Formula  Space group  Theory  Remark  Result
Pb2Cm2O7  Fd-3m  DFT-HSE06  -  theoretical lowest direct bandgap 1.85 eV
NaCr(SO4)2  C2/m  r2SCAN+U  -  theoretical lowest direct bandgap 3.40 eV
C8H8Br2CdN2S2  P-1  r2SCAN+rVV10  -  theoretical lowest direct bandgap 3.11 eV
ordered VBr1.5Cl1.5  P1, #1  DFT-HSE06  -  theoretical lowest direct bandgap 2.79 eV
SiS2  P21/c  DFT-HSE06  -  theoretical lowest direct bandgap 4.29 eV; bandgap calculated with spin–orbit coupling (SOC) 4.08 eV
KTmS2  R-3m  DFT-HSE06  4f levels left out  theoretical lowest direct bandgap 4.18 eV
LaClF2  Cmcm, #63  DFT-HSE06  -  theoretical lowest direct bandgap 6.84 eV; bandgap calculated with spin–orbit coupling (SOC) 6.69 eV
PbReO4Cl  C2/m  DFT-HSE06  -  theoretical lowest direct bandgap 4.07 eV; bandgap calculated with spin–orbit coupling (SOC) 3.80 eV; theoretical E_g^dir (with SOC) 3.84 eV
C30H20Cl2  P-1, #2  DFT-HSE06  -  theoretical lowest direct bandgap 2.30 eV; bandgap calculated with spin–orbit coupling (SOC) 2.21 eV
Mn3TiP4O16  Pm, #6  DFT-HSE06  -  theoretical lowest direct bandgap 1.61 eV
AgLiCsCl3  Cmcm, #63  DFT-HSE06  -  theoretical lowest direct bandgap 4.28 eV; bandgap calculated with spin–orbit coupling (SOC) 4.26 eV
Fe3Na7O8  P-1, #2  DFT-HSE06  -  theoretical lowest direct bandgap 3.71 eV
EuTa2O6  Pnma  DFT-HSE06  -  theoretical lowest direct bandgap 0.92 eV
Ag4HgCl8  P-1  DFT-HSE06  -  theoretical lowest direct bandgap 0.85 eV
Cr3ScMg2Se8  R-3m, #166  DFT-r2SCAN  -  theoretical lowest direct bandgap 1.59 eV
SnCaNa2As2  Pmc21, #26  r2SCAN+rVV10  -  theoretical lowest direct bandgap 0.76 eV; bandgap calculated with spin–orbit coupling (SOC) 0.47 eV